- InAs: PBEsol (partly with r²SCAN force constants) (remark: the host's gap nearly or wholly closes in this functional) maximum phonon frequency 7.01 THz, directionally averaged slow transverse sound velocity 2.04 km/s, orientation-averaged fast shear wave velocity 2.38 km/s, direction-averaged v$_{LA}$ 4.09 km/s
- atomic Si adsorbed on Cu(111): optB88-vdW//rev-vdW-DF2 (remark: the same calculation in rev-vdW-DF2 missed its lab check) formation energy relative to SiH$_{4}$(g) and H$_{2}$(g) 0.42 eV
- alpha-Al2O3 (R-3c), W on Al's site, neutral, 3 unpaired electrons, 1e20 defects/cm³, averaged over directions: PBEsol (partly with r²SCAN force constants) + T-matrix and Boltzmann transport (remark: the same calculation in r2SCAN missed its lab check; leaves out scattering by the defect's spin or reorientation; may not be converged in the phonon mesh) κ$_{L}$ reduction at 300 K 34 %, added lattice thermal resistivity Δ(1/κ$_{L}$) at 300 K 14 m K/kW
- Σ9 (114)[1-10] symmetric tilt grain boundary in diamond-cubic Si: HSE06 (remark: from thin grains and few k-points, so it can be tenths of an eV off; a lower structure may exist; may depend on the cell's size) calculated band gap 1.54 eV, highest occupied level relative to the bulk VBM -0.21 eV, lowest empty level referenced to the bulk CBM 0.19 eV